Computed values

formula; case; method; remark; result
SiO₂/GaN(11̄00); "Ga atom (bonded to 1 O at 1.84 Å, 2 N at 2.00 to 2.03 Å and 1 Ga at 2.61 Å; 1.8 Å from the defect's centre; 0.8 Å into the GaN from the interface) at an N vacancy (charge -1; 0.6 Å into the GaN from the interface) in a stack"; HSE06 ΔSCF; "atoms' shifts narrowly missed their lab check; one small model of the interface"; Ga 2p XPS peak shift towards higher binding energy from the mean peak position inside defect-free GaN -0.97 eV
a-GaZnO (Ga:Zn = 2:1); "Ga atom (with a share of the trapped electrons; neighbours O at 1.86, 1.86 and 1.97 Å; nearest metal Ga at 2.57 Å; 1.44 Å from the defect) at an O vacancy (charge 0; the missing O was bonded to 2 Ga and 1 Zn; nearest metals Ga at 1.4 Å, Zn at 1.7 Å, Ga at 1.8 Å, Zn at 3.3 Å and Ga at 3.5 Å)"; r²SCAN ΔSCF; "not checked against measurements; a learned potential made the glass"; Ga 2p chemical shift in binding energy, referenced to the average of all Ga sites in the defect-free film -0.32 eV
amorphous Ga2O3; "Ga atom (with a share of the trapped electrons; neighbours O at 1.91, 2.03, 2.05 and 2.19 Å; nearest metal Ga at 2.51 Å; 1.6 Å from the defect) at an O vacancy (charge 0; the missing O was bonded to 3 Ga; nearest metals Ga at 1.6 Å, Ga at 1.6 Å, Ga at 2.7 Å, Ga at 3.1 Å and Ga at 3.6 Å)"; LAK ΔSCF on r²SCAN geometries; "not checked against measurements; a learned potential made the glass"; Ga 2p chemical shift in binding energy, referenced to the average of all Ga sites in the defect-free film -0.38 eV
amorphous Ga-Zn oxide (Ga:Zn = 1:2); "Ga atom (with a share of the trapped electrons; neighbours O at 1.90, 1.94 and 1.97 Å; nearest metal Zn at 2.40 Å; 1.92 Å from the defect) at an O vacancy holding one H (charge -1; as H on metal; the missing O was bonded to 2 Ga and 1 Zn; nearest metals Zn at 1.8 Å, Ga at 1.9 Å, Ga at 2.1 Å, Zn at 2.7 Å and Ga at 3.4 Å)"; HSE06 ΔSCF on r²SCAN geometries; "not checked against measurements; a learned potential made the glass; metals trap two of the electrons, and in HSE06 such forms are almost never as stable as charge +1; without the cell's charged background, about 0.2 eV higher per unit of positive charge"; Ga 2p chemical shift in binding energy, referenced to the average of all Ga sites in the defect-free film -0.64 eV
a-GaZnO (Ga:Zn = 1:5); "Ga atom (neighbours O at 1.81, 1.82 and 1.82 Å; H at 1.74 Å; nearest metal Ga at 3.03 Å; 1.74 Å from the defect) at an O vacancy holding one H (charge +1; as H on metal; the missing O was bonded to 2 Ga and 1 Zn; nearest metals Ga at 1.9 Å, Ga at 2.0 Å, Zn at 2.6 Å, Zn at 3.0 Å and Zn at 3.4 Å)"; LAK ΔSCF on r²SCAN geometries; "not checked against measurements; a learned potential made the glass; without the cell's charged background, about 0.2 eV higher per unit of positive charge"; Ga 2p chemical shift in binding energy, referenced to the average of all Ga sites in the defect-free film 0.42 eV
amorphous In-Ga-Zn oxide (In:Ga:Zn = 3:1:2); "Ga atom (with a share of the trapped electrons; neighbours O at 1.90, 1.91 and 1.92 Å; nearest metal In at 2.63 Å; 1.53 Å from the defect) at an O vacancy with one H 2.8 Å away (charge -1; as H on metal; the missing O was bonded to 1 In, 1 Ga and 2 Zn; the metals nearest to the vacant site are Ga at 1.5 Å, In at 1.8 Å, Zn at 2.7 Å, Zn at 2.9 Å and Zn at 3.0 Å)"; LAK ΔSCF on r²SCAN geometries; "not checked against measurements; a learned potential made the glass; it may ionize in a larger cell; metals trap two of the electrons, and in HSE06 such forms are almost never as stable as charge +1; without the cell's charged background, about 0.2 eV higher per unit of positive charge"; Ga 2p chemical shift in binding energy, referenced to the average of all Ga sites in the defect-free film -0.72 eV
a-InGaO (In:Ga = 1:5); "Ga atom (with a share of the trapped electrons; neighbours O at 1.91, 1.94 and 1.95 Å; nearest metal Ga at 2.43 Å; 1.55 Å from the defect) at an O vacancy with one H 2.9 Å away (charge -1; as H on metal; the missing O was bonded to 4 Ga; the metals nearest to the vacant site are Ga at 1.4 Å, Ga at 1.5 Å, Ga at 2.4 Å, Ga at 3.5 Å and Ga at 3.8 Å)"; r²SCAN ΔSCF; "not checked against measurements; a learned potential made the glass; metals trap two of the electrons, and in HSE06 such forms are almost never as stable as charge +1; without the cell's charged background, about 0.2 eV higher per unit of positive charge"; Ga 2p chemical shift in binding energy, referenced to the average of all Ga sites in the defect-free film -0.31 eV
non-crystalline In–Ga–Zn oxide with [In]:[Ga]:[Zn] = 3:2:1; "Ga atom (neighbours O at 1.85, 1.87, 1.88 and 2.24 Å; H at 1.71 Å; nearest metal In at 3.02 Å; 1.71 Å from the defect) at an O vacancy holding two H (charge 0; as two H on metals; the missing O was bonded to 1 In and 2 Ga; nearest metals Ga at 2.1 Å, In at 2.1 Å, Ga at 2.4 Å, Ga at 3.2 Å and In at 3.7 Å)"; LAK ΔSCF on r²SCAN geometries; "not checked against measurements; a learned potential made the glass"; Ga 2p chemical shift in binding energy, referenced to the average of all Ga sites in the defect-free film -0.01 eV